* zirconium disulfide, two-dimensional (2D) nanosheet: GGA-PBEsol lowest optical phonon at the zone centre (negative if imaginary) 156.8 cm⁻¹